Crystal & Symmetry & System & Functional & Result \\
\hline
Al1 F6 O15 W6 & R$\bar{3}$ & - & DFT-r2SCAN & minimum plasma energy over polarizations 1.97 eV; ratio of the second-largest to the largest principal plasma energy 1; total solar absorptance of a smooth, flat surface 56 %; visible light transmission (VLT) at 200 nm film thickness 27 %; quasi-static Q$_{LSPR}$ (−ε$_{1}$/ε$_{2}$) at 555 nm 0.00; reflectance at 555 nm 11 % \\
CaY3CO3 & Pm-3m & - & DFT-r2SCAN & minimum plasma energy over polarizations 4.02 eV; ratio of the second-largest to the largest principal plasma energy 1; total solar absorptance of a smooth, flat surface 59 %; visible light transmission (VLT) at 200 nm film thickness 1 %; quasi-static Q$_{LSPR}$ (−ε$_{1}$/ε$_{2}$) at 555 nm 0.00; reflectance at 555 nm 20 % \\
KMgSbTe & P4/nmm & - & DFT-r2SCAN & minimum plasma energy over polarizations 0.54 eV; ratio of the second-largest to the largest principal plasma energy 1; total solar absorptance of a smooth, flat surface 40 %; visible light transmission (VLT) at 200 nm film thickness 2 %; quasi-static Q$_{LSPR}$ (−ε$_{1}$/ε$_{2}$) at 555 nm 0.46; reflectance at 555 nm 63 % \\
Ge1 H3 K2 & P3m1 & - & DFT-r2SCAN & minimum plasma energy over polarizations 0.34 eV; ratio of the second-largest to the largest principal plasma energy 1; total solar absorptance of a smooth, flat surface 71 %; visible light transmission (VLT) at 200 nm film thickness 16 %; quasi-static Q$_{LSPR}$ (−ε$_{1}$/ε$_{2}$) at 555 nm 0.00; reflectance at 555 nm 11 % \\
Cs7Rb2AuO & Cmcm & wavelength: 633, thickness: 10 & DFT-r2SCAN & minimum plasma energy over polarizations 1.56 eV; ratio of the second-largest to the largest principal plasma energy 0.93; width of the transparency window above the lowest plasmon 0.00 eV; reflectance at 633 nm 32 %; quasi-static Q$_{LSPR}$ (−ε$_{1}$/ε$_{2}$) at 633 nm 0.54; L* 50 \\
Ca8 Pd1 & Fm$\bar{3}$m & - & DFT-r2SCAN & minimum plasma energy over polarizations 3.44 eV; ratio of the second-largest to the largest principal plasma energy 1; total solar absorptance of a smooth, flat surface 25 %; visible light transmission (VLT) at 10 nm film thickness 65 %; quasi-static Q$_{LSPR}$ (−ε$_{1}$/ε$_{2}$) at 633 nm 2.15; reflectance at 633 nm 78 % \\
LiCaO & P42/mmc & - & DFT-r2SCAN & minimum plasma energy over polarizations 1.95 eV; ratio of the second-largest to the largest principal plasma energy 1; total solar absorptance of a smooth, flat surface 77 %; visible light transmission (VLT) at 10 nm film thickness 81 %; quasi-static Q$_{LSPR}$ (−ε$_{1}$/ε$_{2}$) at 633 nm 0.00; reflectance at 633 nm 21 % \\
Mg1 N5 Ta2 Ti2 & R$\bar{3}$m & - & DFT-r2SCAN & minimum plasma energy over polarizations 2.42 eV; ratio of the second-largest to the largest principal plasma energy 0.93; total solar absorptance of a smooth, flat surface 48 %; visible light transmission (VLT) at 200 nm film thickness 0.00 %; quasi-static Q$_{LSPR}$ (−ε$_{1}$/ε$_{2}$) at 555 nm 0.43; reflectance at 555 nm 54 % \\
rocksalt zirconium nitride & Fm$\bar{3}$m & - & r²SCAN+rVV10 & minimum plasma energy over polarizations 8.95 eV; ratio of the second-largest to the largest principal plasma energy 1; total solar absorptance of a smooth, flat surface 10 %; visible light transmission (VLT) at 10 nm film thickness 67 %; quasi-static Q$_{LSPR}$ (−ε$_{1}$/ε$_{2}$) at 633 nm 10.60; reflectance at 633 nm 95 % \\
Mg23 N3 Sb3 & P4mm & wavelength: 800, thickness: 10 & DFT-r2SCAN & minimum plasma energy over polarizations 0.14 eV; ratio of the second-largest to the largest principal plasma energy 1; reflectance at 800 nm 81 %; quasi-static Q$_{LSPR}$ (−ε$_{1}$/ε$_{2}$) at 800 nm 1.53; L* 86; CIELAB red–green component 0.00 \\
Zn14Ta13S15 & P-4m2 & wavelength: 555, thickness: 200 & DFT-r2SCAN & minimum plasma energy over polarizations 0.00 eV; ratio of the second-largest to the largest principal plasma energy 1; reflectance at 555 nm 30 %; quasi-static Q$_{LSPR}$ (−ε$_{1}$/ε$_{2}$) at 555 nm 0.00; L* 62; CIELAB red–green component -3 \\
Ge4 Pr2 Zn1 & Pnma & wavelength: 633, thickness: 10 & DFT-PBEsol & minimum plasma energy over polarizations 2.39 eV; ratio of the second-largest to the largest principal plasma energy 0.98; reflectance at 633 nm 60 %; quasi-static Q$_{LSPR}$ (−ε$_{1}$/ε$_{2}$) at 633 nm 0.14; L* 80; CIELAB red–green component 0.00 \\
N2 Sc1 Ti1 & R$\bar{3}$m & - & r²SCAN+rVV10 & minimum plasma energy over polarizations 5.66 eV; ratio of the second-largest to the largest principal plasma energy 1; total solar absorptance of a smooth, flat surface 45 %; visible light transmission (VLT) at 10 nm film thickness 70 %; quasi-static Q$_{LSPR}$ (−ε$_{1}$/ε$_{2}$) at 633 nm 0.15; reflectance at 633 nm 26 % \\
Li3 O8 Ti4 & P$\bar{4}$m2 & wavelength: 555, thickness: 200 & DFT-r2SCAN & minimum plasma energy over polarizations 0.81 eV; ratio of the second-largest to the largest principal plasma energy 0.51; width of the transparency window above the lowest plasmon 2.13 eV; reflectance at 555 nm 9 %; quasi-static Q$_{LSPR}$ (−ε$_{1}$/ε$_{2}$) at 555 nm 0.00; L* 47 \\
Bi3 Na1 Se4 & Pm$\bar{3}$m & - & r²SCAN+rVV10 & minimum plasma energy over polarizations 5.99 eV; ratio of the second-largest to the largest principal plasma energy 1; total solar absorptance of a smooth, flat surface 27 %; visible light transmission (VLT) at 10 nm film thickness 19 %; quasi-static Q$_{LSPR}$ (−ε$_{1}$/ε$_{2}$) at 633 nm 0.00; reflectance at 633 nm 42 % \\
Mg3 N5 Ti1 W1 & Cm & - & DFT-r2SCAN & minimum plasma energy over polarizations 0.46 eV; ratio of the second-largest to the largest principal plasma energy 0.18; total solar absorptance of a smooth, flat surface 66 %; visible light transmission (VLT) at 10 nm film thickness 66 %; quasi-static Q$_{LSPR}$ (−ε$_{1}$/ε$_{2}$) at 633 nm 0.00; reflectance at 633 nm 23 % \\